With PBEsol ΔSCF on HSE06 geometries, we obtain for a Si atom (bonded to 2 O at 1.64 to 1.67 Å and 2 Si at 2.33 to 2.38 Å; 2.4 Å from the defect's centre; 0.8 Å into the Si from the interface) at a Si vacancy (charge -1; spin moment 1 μB; 1.0 Å into the Si from the interface) in a stack of SiO2-on-silicon system with (110) substrate orientation (remark: atoms' shifts narrowly missed their lab check; one small model of the interface; the mean of any spin-split line; the frozen core made Si's shifts 12% too large in test molecules) a ΔBE (Si 2p, same atom, with defect minus without) of 0.67 eV. With r2SCAN ΔSCF on HSE06 geometries, we obtain for a Si atom (bonded to 4 C at 1.88 to 1.94 Å; 2.1 Å from the defect's centre; 3.1 Å into the 4H-SiC from the interface at the Si face (0001) of 4H-SiC) at interstitial H (charge +1; 4.5 Å into the 4H-SiC from the interface at the Si face (0001) of 4H-SiC) in a stack of N-incorporated SiO2 on the polar surfaces of 4H-SiC (remark: atoms' shifts narrowly missed their lab check; one small model of the interface; the frozen core made Si's shifts 12% too large in test molecules) a ΔBE (Si 2p, same atom, with defect minus without) of 0.63 eV. Calculations on the Al_Si–H_i complex in diamond cubic Si (charge 0, atom: Si with 3 Si at 2.34 to 2.35 Å and 1 Al at 2.38 Å, 2.4 Å from the defect) with PBEsol ΔSCF on r2SCAN geometries (remark: such values missed their lab check; one k-point can split like atoms by about 0.3 eV; the frozen core may make Si's shifts 10 to 20% too large) yield a Si 2p binding energy shift with respect to the pristine bulk of -0.42 eV.